* C10H8Br2F2Sb2Pt in P-1, #2: DFT-LDA (remark: doubtful: it includes the strain energy of another functional's geometry) formation energy per atom 0.05 eV per atom
* Ta3Cu5 in P4/mmm, #123: GAM (remark: doubtful: it includes the strain energy of another functional's geometry) formation energy per atom 0.23 eV per atom
* TiAgCuAl in F-43m, #216: SCAN formation energy per atom -0.24 eV per atom
* FeCo4Ga3 in P4/mmm, #123: r2SCAN meta-GGA (remark: doubtful: it includes the strain energy of another functional's geometry) formation energy per atom -0.20 eV per atom
* B4P2AsSb in P3m1, #156: rSCAN (remark: doubtful: it includes the strain energy of another functional's geometry) formation energy per atom -0.06 eV per atom
* La2PdZnAs2O2 in P-4m2, #115: DFT (PBEsol) formation energy per atom -1.90 eV per atom
* Si4H11NO2Te in Pmn21, #31: r2SCAN+D3(BJ) formation energy per atom -0.06 eV per atom
* WCo4 in I4/m, #87: PET-OMat-S (machine-learned potential) formation energy per atom 0.03 eV per atom
* MgSiO3 post-perovskite in Cmcm: RPA@r2SCAN formation energy per atom -2.90 eV per atom; vs experiment: MgSiO3 (Pbca): formation enthalpy = -1546 kJ/mol (298 K)
* Li4ZrS4 in I-42m, #121: OFR2 formation energy per atom -1.41 eV per atom
* Ti8Co3Ag in P4/mmm: DFT-LDA (remark: doubtful) formation energy per atom -0.28 eV per atom
* Ag2MnCl4 in I-4, #82: r2SCAN meta-GGA formation energy per atom -0.99 eV per atom
* Pb2AlBiO6 in I4/m: DFT (PBEsol) formation energy per atom -1.51 eV per atom
* Ga3AlNSb3 in R3m, #160: LAK formation energy per atom 0.03 eV per atom
* AgSb2PSe2 in I-4m2, #119: DFT (PBEsol) (remark: doubtful: it relaxed to a cell whose proportions differ from the given one's by over 8%) formation energy per atom 0.10 eV per atom
* Li3MgRu4Zn4 in Cm, #8: PET-OMat-S (machine-learned potential) formation energy per atom 0.02 eV per atom